As2Te3 (C2/m), 2D sheet, 3 ML by PBE0@PBE => computed minimum direct band gap 1.412 eV [experiment: bulk As2Te3 (monoclinic, C2/m): band gap 1.0 eV (0 K)]